ordered Mg₀.₂₅Zn₀.₇₅Te (space group Pm) by DFT (PBEsol) (remark: doubtful) -> ⟨ε_∞⟩ 7.949, polarization-averaged long-wavelength refractive index 2.820
MgY₂GeN₄ (space group I4̄2m) by DFT (PBEsol) (remark: without LO-TO splitting) -> highest optical phonon frequency at Γ 658 cm⁻¹
TiNbCu₃Al₃ (space group P4mm) by DFT (PBEsol) (remark: without LO-TO splitting) -> highest optical phonon frequency at Γ 346 cm⁻¹
B₂Al₃N₃P₂ (space group R3m) by r2SCAN meta-GGA -> theoretical density 3.010 g/cm^3, average nearest-neighbor distance 1.834 Å, a 3.138 Å, lattice constant c 40.08 Å, average distance from the B site to its first coordination shell 1.803 Å
Fe₂AlSi₂ (space group P3̄m1) by RPA@r²SCAN -> E_f -0.17 eV atom⁻¹
Mo₂IrNi (space group I4/mmm) by DFT (PBEsol) -> volume per atom 13.7 Å³ per atom
In₃Sn (space group Pm3̄m) by r2SCAN meta-GGA -> E_f 0.06 eV atom⁻¹
In₃Al₃NP₅ (space group P3m1), pressurized to 4.5 GPa by DFT (PBEsol) -> volume per atom 20.1 Å³ per atom
CaAu₂GeS₄ (space group I222) by r2SCAN meta-GGA -> CBM effective mass 0.33 m_e
Sc₂SSe₂ (space group C2/m) by DFT (PBEsol) -> E_f -1.81 eV atom⁻¹
Ta₅V (space group P4/mmm) by HSE06 hybrid DFT -> calculated E_g 0.00 eV
KNaAsH (space group P3m1) by r2SCAN meta-GGA -> volume per atom 24.7 Å³ per atom
V2WTa2 (space group R-3m) by SCAN -> calculated E_g 0.00 eV
PtZn₂Ga (space group P6₃/mmc) by DFT (PBEsol) -> bulk modulus K 135 GPa
PbZn₄S₃Se₂ (space group C2/m) by PET-OMat-S (machine-learned potential) -> lowest zone-centre optic mode frequency (negative when imaginary) -77.79 cm⁻¹
Sc₂GeSb₂Te₇ (space group P3̄m1), biaxially strained by +2% in the (0001) plane by B3PW91 -> calculated minimum direct energy gap 1.373 eV
LuGa₂Ge₂ (space group I4/mmm) by r2SCAN meta-GGA -> volume per atom 19.9 Å³ per atom
Ag₂In (space group C2/m), fixed Mg₂In cell by DFT-LDA -> average DOS within approximately ±0.2 eV of the Fermi level 0.335 states/eV per atom
yttrium oxyselenide (space group P3̄m1) by HSE06+BSE -> n_BSE(589 nm) 2.401
Mg₂Pd₃As (space group R3̄m) by DFT (PBEsol) -> bulk modulus K 124 GPa
LaBrI₂ (space group Cmcm), +3% biaxial strain in (010), no Poisson relaxation by rVV10 -> lowest zone-centre optic mode frequency (negative when imaginary) 43.95 cm⁻¹
Ni₃In₂Sn (space group R32) by r2SCAN meta-GGA -> volume per atom 17.2 Å³ per atom
gallium orthovanadate (space group F4̄3m) by DFT (PBEsol) -> volume per atom 22.3 Å³ per atom
ordered Mg₀.₂₅Cd₀.₅Hg₀.₂₅S (space group I4̄2m), +1% biaxial strain in (001), no Poisson relaxation by r2SCAN meta-GGA -> lowest zone-centre optic mode frequency (negative when imaginary) 43.58 cm⁻¹, ⟨ε_∞⟩ 5.517, polarization-averaged long-wavelength refractive index 2.349